Computed values

polar orthorhombic (Pca21) HfO2 with Gd on 3.12% of the cation sites and F on 1.56% of the anion sites, unstressed, one Hf31GdO63F special quasi-random structure, single-domain, long axis labelled 1, positive 3 along the polarization relative to the fluorite parent phase / r2SCAN+rVV10 (remark: not checked against measurements) / piezoelectric charge coefficient (d33) -2.2 pm/V / piezoelectric charge coefficient (d31) -2.5 pm/V / piezoelectric charge coefficient (d32) -1.8 pm/V / piezoelectric charge coefficient (d15) -2.4 pm/V / piezoelectric charge coefficient (d24) 6.6 pm/V / effective piezoelectric coefficient d33,f of a clamped film along c -3.54 pm/V
H-covered Si(111), reaction Si3H8(g) + H* → Si2H5* + SiH4(g) (exchange with a surface group; the molecule's Si atom gives one of its own H atoms to the leaving group, and takes the surface's) at a surface Si atom, 1.15 nm² cell / rev-vdW-DF2//r2SCAN+rVV10 (remark: not checked against measurements) / E_ads before reaction (negative = bound) -0.35 eV / ΔE from infinitely separated reactants to infinitely separated products -0.43 eV / reaction energy from isolated reactants to adsorbed products (before desorption) -0.63 eV / ΔE_des (gaseous product) 0.20 eV
amorphous TiSi2O6, reaction Ti-O + H2O → Ti-OH + H-O of one molecule with one Ti-O bond, at one 1.75 Å bond picked for a low transition state, with the attacked Ti bonded to 4 O, and the leaving O to 2 Ti at an angle of 99° to the bond / transition-state theory on r2SCAN+rVV10 (remark: not checked against measurements; a learned potential made the glass; other bonds change too; the search is unsure in glasses with a metal; the attacked bond doesn't fully break; counted from a lower form of the glass; no tunnelling or back reaction) / log₁₀ k_eff (effective rate per bond in s⁻¹, equilibrium with 1 bar gas, 400 °C) 6.3 / log₁₀ k_eff (effective rate per bond in s⁻¹, equilibrium with 1 bar gas, 900 °C) 6.5
amorphous HfO2 with 6.7 OH/nm², reaction [C2H3O2]* + HfCl4 → Cl* + [C2H3O2]HfCl3* at a full inhibitor layer of acetic acid (bound by AcOH + OH* → C2H3O2* + H2O; 6.7 per nm²), less one molecule per cell,, 1.19 nm² surface unit cell, gas-phase pressure of 10 Pa / transition-state theory on ωB97M-V//r2SCAN+rVV10 (remark: not checked against measurements; an unconfirmed saddle; one patch of a glass that a learned potential made; with estimated vibrations) / Arrhenius activation energy E_a with the adsorbed state as initial state, T = 250 °C 1.43 eV / log10 k_fwd (k_fwd in s⁻¹, adsorbed reactant) at 250 °C -0.6 / log10(r_fwd / s⁻¹) per site at 250 °C, reverse reaction neglected -0.6
ZrO2 (polar orthorhombic Pca2₁) doped with Y on 6.25% of the cation sublattice and charge-balanced by vacancies on 1.56% of O sites, Zr30Y2O63 SQS supercell, one configuration, matched to the polar phase's (111) plane at -3% biaxial strain, own lowest-energy orientation / HSE06 on r2SCAN+rVV10 geometries (remark: not checked against measurements) / calculated bandgap energy (counting any defect levels) 4.79 eV
Ti on Zr's site in a stack of monoclinic ZrO2(010) between TiN(001) electrodes, 2.0 Å from the electrode's outer plane at interface 1, at a site bonded to 1 N + 6 O, 9.2×10¹³ per cm² / DFT (PBEsol) (remark: one site in one model; the oxide holds a little charge at the Fermi level; only its sign was checked against measurements) / electron Schottky barrier shift (positive if the effective work function rises) 0.25 eV
GaN in P63mc, Si on N's site at the prismatic stacking fault on (11-20), with a shift of 1/2[1-101], charge -1 / r2SCAN meta-GGA / Bader charge of Si at the site nearest the fault plane -0.51 e / d_NN(Si), site closest to fault plane 2.204 Å / shortest bond length of Si in the bulk-like region away from the fault 2.195 Å
Ir(111) with 1.0 F per nm² on its terrace, etch step *Ir + *F → IrF(g) (the Ir is an adatom, and takes F from the terrace), 1.02 nm² cell / RPBE//r2SCAN+rVV10 (remark: not checked against measurements; another form of the site takes a further ligand with no barrier; its electronic state is in doubt; the open-shell product is less sure) / ΔE to the separated products 3.72 eV
gas-phase reaction CH3C(CH2)NC(CH3)NCCH2 → CH3C(CH2)NCCH3 + CH2CN / CCSD(T)//PBE0-D3(BJ) (remark: not checked against measurements) / enthalpy change for the reaction at 298 K 228.3 kJ/mol
gaseous InMe(AsH3), name: (arsine)(methyl)indium / ωB97M-V//ωB97X-D3(BJ) / positive-ion energy change on relaxing from the neutral's geometry -0.32 eV
InGaZnO4 (amorphous, low density, 5.24 g/cm³), Ga atom (bonded to 4 O; 3.73 Å from the defect) at an O vacancy (charge 0; the missing O was bonded to 2 In and 2 Zn; nearest metals In at 2.1 Å, In at 2.1 Å, Zn at 2.5 Å, Zn at 2.6 Å and Ga at 3.7 Å) / r2SCAN meta-GGA (remark: such values missed their lab check; a learned potential made the glass; includes a lasting rearrangement of the glass) / C_Q(⁷¹Ga) 6.6 MHz / quadrupolar asymmetry 0.63
Pca2₁ ZrO2 with Sc on 3.12% and Ta on 3.12% of the cation sites, no applied stress, Zr30ScTaO64 quasirandom supercell (one configuration), homogeneous reversal via polar-spacer layer interchange / r2SCAN+rVV10 (remark: another path to the same state is lower) / volume per cation site at the transition state 36.24 Å^3 / calculated bandgap energy (at the transition state) 4.70 eV
thermal ALD of NiSi2 on Si-terminated NiSi2(111) from Ni(CO)4, then SiH3Cl, doses: 10 Pa for 2 s then 100 Pa for 10 s, with 5 s purges / a mean-field microkinetic model on rev-vdW-DF2 (worse than guessing on published processes) (remark: this model missed its lab check; growth from the precursor alone may be false; the model has no sink for the precursor's carbon, so any that stays limits growth; some by-products' volatility is assumed; saturation is unsure, as dense layers rebuild the surface; no growth of NiSi2, with solid SiO2 favoured; that may be false, as this functional puts deposition too far uphill) / net areal density of Ni atoms added per cycle at 100 °C 0.00 atoms/nm² / net areal density of Si atoms added per cycle at 100 °C 0.00 atoms/nm²
Al2O3 (aluminum(III) oxide) in R-3c, (10-10) cleavage, corundum structure, cleaved between layers 1.15 Å apart, both surfaces O-terminated / r2SCAN+rVV10 on r2SCAN geometries (remark: not checked against measurements) / unrelaxed work of separation (both surfaces combined) 8.20 J/m² / rigid-block cohesive strength estimated at the separation of maximum traction in r2SCAN 57.4 GPa
zinc-blende Si0.5Ge0.5 in F-43m, interstitial B (B_{i}), alloy with ordered site occupancy, spin-only moment 1 μ_B at charge state 0, 0 μ_B at charge state -1, higher-energy metastable configuration at charge state 0 / r2SCAN meta-GGA (remark: one charge is never the lowest (negative U); such energies were too low in their lab check) / classical (Franck-Condon) emission energy for radiative electron capture at charge 0 0.19 eV / vertical optical transition energy for hole ionization at q = 0 0.58 eV
the gas-phase dissociative ionization e⁻ + SiH3CH2SiH2Me → SiH3CH2SiH2 + CH3⁺ + 2 e⁻, parent molecule: 1,3-disilabutane / PBE0-D3(BJ)//ωB97X-D3(BJ) (remark: not checked against measurements) / thermochemical reaction threshold ΔE(0 K) 13.64 eV
bare ruthenium(0001), RuO4 adsorbed on a full inhibitor layer of HCOOH (bound by HCOOH → CHO2* + ½ H2; 7.6 per nm²), less one molecule per cell,, 1.57 nm² surface unit cell, gas-phase pressure of 10 Pa / transition-state theory on optB88-vdW//r2SCAN+rVV10 (remark: not checked against measurements; the inhibitors move aside, over an unknown barrier; with estimated vibrations) / log10 of the fractional coverage of physisorbed or chemisorbed intact molecules in equilibrium with the gas at 250 °C, not counting reactions 0.0
(10-10) surface of fluorinated wurtzite-type ZnO, 11.9 F atoms/nm², ligand transfer F* + SiCl3(CH3) → Cl* + SiFCl2(CH3), which hands Cl to a top Zn atom (originally bonded to 4 F and 1 O), 1.34 nm² surface cell / transition-state theory on RPBE//r2SCAN+rVV10 (remark: r2SCAN+rVV10 missed its lab check on barriers; the surface is metastable, as it has a lower form) / lg(r/s⁻¹) per free surface site at 150 °C, starting from the gas at a pressure of 1 Torr -15.1 / lg(r/s⁻¹) per free surface site at 250 °C, starting from the gas at a pressure of 1 Torr -12.1 / lg(r/s⁻¹) per free surface site at 350 °C, starting from the gas at a pressure of 1 Torr -10.1
a single Au adatom on bare AlN(10-10), unreacted with the surface / HSE06+D3(BJ)//r2SCAN+rVV10 (remark: the same calculation in r2SCAN+rVV10 missed its lab check) / adatom binding energy E_b, free-atom reference (positive = bound) 2.19 eV
otherwise H-terminated Ge(110), reaction BH3(g) → BH2* + H* (dissociative adsorption) at two bonded surface atoms (bare Ge and bare Ge), 1.36 nm² surface cell / rev-vdW-DF2//r2SCAN+rVV10 (remark: r2SCAN+rVV10 missed its lab check on barriers) / forward barrier from the beginning of the reaction path 0.29 eV / E_TS relative to separated reactants -0.68 eV / energy barrier of the reverse step 0.35 eV
Σ57 (227)[1-10] symmetric tilt grain boundary in CsCl-type IrAl / r2SCAN meta-GGA / shortest Al–Al interatomic distance 2.64 Å / minimum Al–Ir separation 2.41 Å / shortest Ir–Ir interatomic distance 2.59 Å
amorphous ternary oxide containing gallium and zinc in a mole ratio of 1 to 2, Zn atom (bonded to 4 O at 1.93 to 2.01 Å), quenched sample no. 2, free of defects / r2SCAN with semicore states (remark: such values missed their lab check; a learned potential made the glass) / ⁶⁷Zn quadrupolar coupling constant C_Q 27.8 MHz
Cl at the asymmetric 60° grain boundary (-9 3 4)/(-5 -1 20) in C11b MoSi2, lowest arrangement found, 3.32 solute atoms per nm² / RPBE (remark: not checked against measurements; the solute changed the boundary's structure; a lower structure may exist) / average segregation energy per solute atom relative to the most stable site in bulk MoSi2 (negative if bound) -7.26 eV
W_4 on single-layer MoTe2, not reacted with the substrate / HSE06+D3(BJ)//r2SCAN+rVV10 (remark: the same calculation in r2SCAN+rVV10 missed its lab check; rests on an intact structure that is metastable against reacting with the surface) / energy of the heaped or upright form less the flat-lying form -0.82 eV
gas-phase dissociation GaMe2(NHtBu)⁻ → GaMe(NHtBu) + CH3⁻ / ωB97M-V//ωB97X-D3(BJ) (remark: not checked against measurements; the ion is at best metastable) / D(0 K) 2.96 eV
gas-phase reaction YCp3 + NH3 → YCp2(NH2) + CpH / ωB97M(2)//PBE0-D3(BJ) (remark: not checked against measurements; the saddle lies below the separated products; the barrier from the reactants' complex may be much higher) / one-step activation enthalpy at 298 K relative to the separated reactants 70.9 kJ/mol
GaP (gallium monophosphide), interstitial Fe (Fe_{i}) / DD-RSH-CAM (remark: a lower state may be missing; a less sure level; may be too deep; less sure for a partly filled d or f shell; this method missed its lab check) / E(1+/0) - E_VBM 2.25 eV / E_CBM - E(1+/0) 0.06 eV
Ni vacancy on Al/Ni-terminated D513 Ni2Al3(01-11), most stable termination, unreconstructed / RPBE + transition-state theory with r2SCAN vibrations (remark: the same calculation in r2SCAN missed its lab check on pure metals' adatoms; a lower path may exist; this ideal face wouldn't be stable in equilibrium) / log10 D_defect (cm²/s) at 300 °C, ⊥ [100] -20.3 / log₁₀ δD (surface mass transport, cm³/s, 100 °C, across [100], stoichiometric) -41.5 / log₁₀ δD (surface mass transport, cm³/s, 300 °C, across [100], stoichiometric) -29.9 / log₁₀ δD (surface mass transport, cm³/s, 400 °C, across [100], stoichiometric) -26.7
substitutional Sc on the Al sublattice at the Σ3 (112)/[1-10] STGB in L1_2 Al3Sc, antisite atoms at a planar density of 1 per 1.64 nm² / RPBE (remark: not checked against measurements; the cut leaves faces that lie above the crystal's plain ones) / antisite-induced change in the ideal work of separation, per antisite atom, in the Rice-Wang model (negative if cohesion is weakened), antisite atom at the lowest-energy site on either fracture surface -0.08 eV
h-BN in P63/mmc, Mg on B's site, at the measured lattice, charge -1 / r2SCAN meta-GGA (remark: such values missed their lab check) / initial-state N 1s core-level binding-energy shift relative to the perfect crystal, averaged over 3 atoms 1.7 Å from the defect center -3.26 eV / initial-state shift in N 1s core-electron binding energy (ΔCEBE) from its perfect-crystal value, for a single atom 2.8 Å from the defect center 0.38 eV / initial-state N 1s core-level binding-energy shift relative to the perfect crystal, averaged over 2 atoms 2.9 Å from the defect center -1.19 eV
gas-phase reaction GeH4 + HI → GeH3I + H2 / ωB97X-D3(BJ) / ΔS_rxn at 298 K and 1 bar -10.0 J/(mol K) / ΣZPE(products) − ΣZPE(reactants) -3.2 kJ/mol
MoOF3 adsorbate on Mo(111) / rev-vdW-DF2 (remark: this method missed its lab check; some starts fell apart, so it may be short-lived) / adsorption energy, with more negative values meaning stronger binding -5.64 eV / formation energy w.r.t. Mo(s) + HF(g) + H2O(g) + H2(g) -5.57 eV